According to DFT (PBEsol), Ba2Zr2N5 (P4/mmm) (keeping the Ba2Zr2O5 lattice) has a density of states within about 0.2 eV of the Fermi level of 0.832 states/eV per atom, a shear modulus (Hill average) of 43.65 GPa, a Young's modulus (Hill average) of 118.7 GPa, an elastic constant C11 of 217.9 GPa, an elastic constant C12 of 141.2 GPa and an elastic constant C13 of 110.5 GPa. At the DFT (PBEsol) level, Nb6AlSb (Pm-3) (keeping the Nb6AlGa lattice) shows a density of states within about 0.2 eV of the Fermi level of 1.306 states/eV per atom. According to DFT (r2SCAN), Y4SnWS2 (P2/m) has a density of states within about 0.2 eV of the Fermi level of 0.581 states/eV per atom, a shear modulus (Hill average) of 34.49 GPa, a Young's modulus (Hill average) of 90.39 GPa, a Poisson's ratio (Hill average) of 0.310, a longitudinal speed of sound in a polycrystal of 4.463 km/s and a transverse speed of sound in a polycrystal of 2.340 km/s. At the WC level, tetra-auricupride (AuCu) shows a density of states within about 0.2 eV of the Fermi level of 0.278 states/eV per atom and a mean Fermi velocity of 9.593 10⁵ m/s. At the DFT (PBEsol) level, Ta2SnTe4 (Imm2) shows a density of states within about 0.2 eV of the Fermi level of 0.241 states/eV per atom. According to MS1, PuSn (Fm-3m) (remark: not the ground state) has a density of states within about 0.2 eV of the Fermi level of 4.284 states/eV per atom, a mean Fermi velocity of 1.307 10⁵ m/s, a spin polarisation near the Fermi level of 68.37 % and a largest spin moment on one atom of 5.117 μB. According to DFT (PBEsol), MgCu4Sn (F-43m) (-2.25% uniaxial strain along [001], other dimensions held) has a density of states within about 0.2 eV of the Fermi level of 0.147 states/eV per atom, an energy relative to the unstrained cell of 4.694 meV/atom and a uniaxial stress, positive in tension of -4.536 GPa. According to vdW-DF2, LaCoSi2 (Cmcm) has a density of states within about 0.2 eV of the Fermi level of 0.607 states/eV per atom. At the DFT (r2SCAN) level, Au2In2Sb (P3m1) (at a pressure of 2 GPa) shows a density of states within about 0.2 eV of the Fermi level of 0.369 states/eV per atom. According to v2-sregTM, Co4CuAl5 (R-3m) (+1% (0001) biaxial strain) has a density of states within about 0.2 eV of the Fermi level of 0.600 states/eV per atom. At the DFT (LDA) level, Y4Zn4AlPb (P4/m) shows a density of states within about 0.2 eV of the Fermi level of 0.676 states/eV per atom. At the OFR2 level, YSnGe (P6_3/mmc) (remark: doubtful) shows a density of states within about 0.2 eV of the Fermi level of 0.516 states/eV per atom.